A N substitutional on C (N_C) (next to 3 Nb and 1 Si) in NbSiC2 (R3m) (1 in 14) was studied in PBE, where its density of states within about 0.4 eV of the Fermi level equals 0.419 states/eV per atom.

Within PBE, a neutral Se vacancy (3-fold site) in Nb2Se3 (P-1) (30-atom cell) is found to have a density of states within about 0.4 eV of the Fermi level of 0.513 states/eV per atom.

A neutral Bi-site vacancy (V_Bi) in Rb3Bi (P63/mmc) (24-atom cell) was studied in PBE+D3(BJ), where its density of states within about 0.4 eV of the Fermi level equals 0.289 states/eV per atom.

Within PBEsol, a neutral Sb-site vacancy (V_Sb) (next to 6 Mn, 1 Ni and 3 Pt) in Mn3PtNi2Sb3 (P3m1) (36-atom cell) is found to have a density of states within about 0.4 eV of the Fermi level of 0.370 states/eV per atom, a spin polarisation near the Fermi level of 39.71 %, a net spin moment of the cell of 48.46 μB and a largest spin moment on one atom of 3.831 μB.

A neutral Mg-on-Sn antisite (6-fold site) in Mg2Sn2As3 (R3m) (28-atom cell) was studied in PBE, where its density of states within about 0.4 eV of the Fermi level equals 0.344 states/eV per atom.

A Pb substitutional on Al (Pb_Al) (next to 4 Ag and 8 Al) in AgAl3 (Cmmm) (1 in 24) was studied in BLYP, where its density of states within about 0.4 eV of the Fermi level equals 0.346 states/eV per atom.

AgAu (P4/mmm) was studied in WC, where its density of states within about 0.4 eV of the Fermi level equals 0.262 states/eV per atom.

Within PBE, BaSrCd2 (Fm-3m) is found to have a density of states within about 0.4 eV of the Fermi level of 0.814 states/eV per atom, a shear modulus (Hill average) of 13.41 GPa, a Young's modulus (Hill average) of 33.44 GPa, a highest zone-centre vibration of the computed cell of 94.58 cm⁻¹, a Drude plasma energy (mean over directions) of 3.860 eV and a resistivity times mean free path, ρλ (mean over directions) of 18.82 10⁻¹⁶ Ω m².

A neutral interstitial H atom (H_i) in W3Mo2 (I4/mmm) (25-atom cell) was studied in r2SCAN (remark: doubtful), where its density of states within about 0.4 eV of the Fermi level equals 0.505 states/eV per atom.

Within PBE, a neutral interstitial H atom (H_i) in bcc V (32-atom cell) is found to have a density of states within about 0.4 eV of the Fermi level of 1.534 states/eV per atom.

Ag2Cd (P63/mmc) was studied in r2SCAN, where its density of states within about 0.4 eV of the Fermi level equals 0.314 states/eV per atom.

Within LAK, PtRhCo4Ni2Al8 (I4/mmm) is found to have a density of states within about 0.4 eV of the Fermi level of 0.313 states/eV per atom, a spin polarisation near the Fermi level of 12.68 % and a largest spin moment on one atom of 1.044 μB.

A Ge substitutional on Al (Ge_Al) in fluorite-type Al2Cu (6.25% Ge) was studied in PBEsol, where its density of states within about 0.4 eV of the Fermi level equals 0.283 states/eV per atom.

Within PBE, a neutral Ir antisite on the W site (Ir_W) in WIrO4 (Cmmm) (24-atom cell) is found to have a density of states within about 0.4 eV of the Fermi level of 0.334 states/eV per atom.

Within GFN1-xTB (tight binding), Mo3ReS8 (Pmm2) (remark: doubtful: it relaxed to a cell whose proportions differ from the given one's by over 8%) is found to have a density of states within about 0.4 eV of the Fermi level of 0.228 states/eV per atom, a shear modulus (Hill average) of 19.41 GPa, a Young's modulus (Hill average) of 51.75 GPa and a Poisson's ratio (Hill average) of 0.333.

Within PBEsol, a Pb substitutional on Sb (Pb_Sb) in SbTe2 (P-3m1) (1 in 9) is found to have a density of states within about 0.4 eV of the Fermi level of 0.596 states/eV per atom.

Within BLYP, an O substitutional on C (O_C) (site 2 of 3) in Hf2Ta3C5 (R-3m) (20% O) is found to have a density of states within about 0.4 eV of the Fermi level of 0.362 states/eV per atom.

A neutral C-site vacancy (V_C) in Ge7C (P3m1) (32-atom cell) was studied in LDA, where its density of states within about 0.4 eV of the Fermi level equals 0.195 states/eV per atom.

Within PBE, TiAl3O6 (R3) (remark: doubtful) is found to have a density of states within about 0.4 eV of the Fermi level of 0.320 states/eV per atom and a spin polarisation near the Fermi level of 98.85 %.

O substituting for N in In2NAs (R3m) (under -2% of biaxial strain in the (0001) plane (on the ordered crystal's own axes), 1 in 7) was studied in PBEsol, where its density of states within about 0.4 eV of the Fermi level equals 0.252 states/eV per atom.

Within PBE, a neutral C antisite on the N site (C_N) (site 3 of 3) in Zr6CN3 (R3) (30-atom cell) is found to have a density of states within about 0.4 eV of the Fermi level of 0.576 states/eV per atom.

A neutral interstitial F atom (F_i) in WTiSe2Te2 (P-6m2) (24-atom cell) was studied in rev-vdW-DF2, where its density of states within about 0.4 eV of the Fermi level equals 0.469 states/eV per atom.

Within r2SCAN+D3(BJ), Ba3Ac (P63/mmc) is found to have a density of states within about 0.4 eV of the Fermi level of 1.679 states/eV per atom.

Within PBE, Hf on a lattice site (Hf_Li) in Li (Im-3m) (1 in 54) is found to have a density of states within about 0.4 eV of the Fermi level of 0.534 states/eV per atom.